First-principles data

Calculations on tetragonal barium triselenide [P-421m] with DFT-r2SCAN yield a modulus of rigidity of 20 GPa and a modulus of elasticity of 51 GPa.
With r2SCAN+rVV10, we obtain for monoclinic Bi2Mg10Te7 (1 0 -1) [C2] a surface energy γ of 0.52 J/m2.
Calculations on monoclinic BaSn2AsN [C2/c] with DFT-r2SCAN yield a calculated electronic band gap of 0.88 eV.
Calculations on orthorhombic Li5AlS4 [Pnma] with DFT-r2SCAN yield a modulus of rigidity of 20 GPa and a modulus of elasticity of 50 GPa.
Calculations on CuO [P21/c] with r2SCAN+U yield an E_form of -0.79 eV/atom. As measured, CuO (tenorite, C2/c) has a formation enthalpy of -157.3 kJ/mol (298 K).
Calculations on monoclinic CuMgNiCoSe4 [P21/m] with r2SCAN+rVV10 (remark: the magnetic order is undecided) yield a total magnetic moment per atom of 0.14 μ_B/atom.
Calculations on orthorhombic PtTi2O6 [Pbcn] with DFT-r2SCAN yield a total magnetic moment per atom of 0.00 μ_B/atom.
Calculations on monoclinic TlSnF3 [Cc] with DFT-r2SCAN yield a total magnetic moment per atom of 0.00 μ_B/atom.
With r2SCAN+rVV10, we obtain for monoclinic YSnVS5 [P21/m] a maximum on-site magnetic moment of 1.73 μB, an absolute value of the spin polarization at EF of 0.00 % and a ferromagnetic stabilization energy relative to the lowest competing magnetic order of -15 meV per magnetic atom.
Calculations on Ga2AlSbTe6 [R-3m] with r2SCAN+rVV10 yield an average volume per atom of 28.9 Å^3/atom.
Calculations on orthorhombic Zn4Te3Se [Pmn21] with DFT-r2SCAN yield a B0 of 53 GPa.
With DFT-r2SCAN, we obtain for the (001) surface of FeNi [Pmma] a workfunction of 4.60 eV.